Computed values

With GGA-PBEsol, we obtain for a silver dopant on an indium site in rock salt indium arsenide (space group Fm-3m) (substituted fraction x = 1/16) (remark: doubtful) a ΔE_sub of 0.73 eV.
Calculations on Au substituting for Pd (14-fold site) in Mg2Pd4In3 (space group P-3m1) (1 in 16) with r2SCAN meta-GGA yield a ΔE_sub of 0.42 eV.
Calculations on a gold dopant on a zinc site in Al2 Ba2 Zn1 (space group C2/m) (substituted fraction x = 1/7) with r2SCAN+SOC (remark: doubtful: it includes the strain energy of another functional's geometry) yield a ΔE_sub of -1.05 eV.
With r2SCAN meta-GGA, we obtain for a tantalum dopant on a scandium site (4-fold site) in Sb1 Sc5 Si2 (space group Fmmm) (substituted fraction x = 1/20) a ΔE_sub of 0.58 eV.
With PET-OMat-S (machine-learned potential), we obtain for an indium dopant on a niobium site in Co2 Nb1 (space group Fd-3m) (substituted fraction x = 1/8) a ΔE_sub of 0.50 eV.
Calculations on a copper dopant on a palladium site (11-fold site) in Al1 Nb1 Pd5 (space group P4/mmm) (substituted fraction x = 1/20) with r2SCAN meta-GGA yield a ΔE_sub of 1.42 eV.
With GGA-PBEsol, we obtain for a phosphorus dopant on a germanium site in Cd1 Ge1 Rb2 (space group Cmcm) (substituted fraction x = 1/8) (remark: doubtful) a ΔE_sub of -0.55 eV.
With r2SCAN meta-GGA, we obtain for a silver dopant on a gold site in As1 Au1 C2 Ti4 (space group P-6m2) (substituted fraction x = 1/4) a ΔE_sub of 0.84 eV.
With N12, we obtain for a mercury dopant on an antimony site (site 2 of 3) in Bi1 Ge2 Sb3 Te8 (space group Cm) (substituted fraction x = 1/9) (remark: doubtful: it includes the strain energy of another functional's geometry) a ΔE_sub of 0.37 eV.
Calculations on a strontium dopant on a magnesium site (4-fold site) in Mg3BN3 (magnesium boron nitride) (space group P4/mmm) (substituted fraction x = 1/12) with GGA-PBEsol yield a ΔE_sub of 1.79 eV.
With SevenNet-0 (machine-learned potential), we obtain for a titanium dopant on a niobium site in Mo5 Nb1 Ta2 (space group I4/mmm) (substituted fraction x = 1/4) a ΔE_sub of -0.38 eV.
Calculations on a thallium dopant on an indium site in In1 La3 O1 (space group R-3m) (substituted fraction x = 1/7) with r2SCAN meta-GGA yield a ΔE_sub of 0.29 eV.
With N12, we obtain for As substituting for O (site 4 of 5) in Bi2Se3O10 (space group C2/c) (1 in 20) (remark: doubtful: it includes the strain energy of another functional's geometry) a ΔE_sub of 3.76 eV.
With r2SCAN meta-GGA, we obtain for a lead dopant on a silver site in Ag1 Al1 Cu5 Pt1 (space group R3m) (substituted fraction x = 1/4) a ΔE_sub of 0.62 eV.
With r2SCAN meta-GGA, we obtain for a tantalum dopant on a titanium site in Nb1 Ti2 Zn3 (space group P4/mmm) (substituted fraction x = 1/8) a ΔE_sub of 0.39 eV.
With r2SCAN+SOC, we obtain for a scandium dopant on an yttrium site in Al11 Ru1 Y1 (space group C2/m) (substituted fraction x = 1/4) (remark: doubtful: it includes the strain energy of another functional's geometry) a ΔE_sub of 0.78 eV.
Calculations on a germanium dopant on a silicon site in cadmium silicon phosphide chalcopyrite (substituted fraction x = 1/8) with r2SCAN+D3(BJ) yield a ΔE_sub of 0.51 eV.
With optB88-vdW, we obtain for a lead dopant on an arsenic site in As1 C2 Sb1 Zr4 (space group P-6m2) (substituted fraction x = 1/4) (remark: doubtful: it includes the strain energy of another functional's geometry) a ΔE_sub of 2.43 eV.
Calculations on Ni substituting for Fe (next to 6 Al and 2 Ga) in Fe4GaAl3 (space group Pmmm) (1 in 16) with GGA-PBEsol yield a ΔE_sub of -0.75 eV.
Calculations on a gold dopant on an antimony site in famatinite Cu3SbS4 (substituted fraction x = 1/4) with vdW-DF3-opt2 (remark: doubtful: it includes the strain energy of another functional's geometry) yield a ΔE_sub of 0.86 eV.
Calculations on a sulfur dopant on an oxygen site in Bi1 Cu1 O2 (space group Immm) (substituted fraction x = 1/16) with HSE06 hybrid DFT (remark: doubtful: it includes the strain energy of another functional's geometry) yield a ΔE_sub of 1.90 eV.
With optB88-vdW, we obtain for a lead dopant on a silicon site in Ba2 Pt5 Si1 (space group I4mm) (substituted fraction x = 1/4) (remark: doubtful: it includes the strain energy of another functional's geometry) a ΔE_sub of 1.82 eV.
With optB88-vdW, we obtain for Ta substituting for Pd in pyrite-type PdN2 (space group Pa-3) (1 in 16) (remark: doubtful: it includes the strain energy of another functional's geometry) a ΔE_sub of -1.19 eV.
With r2SCAN meta-GGA, we obtain for a tin dopant on a carbon site (site 2 of 2) in 4H-silicon carbide (space group P6_3mc) (substituted fraction x = 1/36) a ΔE_sub of 8.65 eV.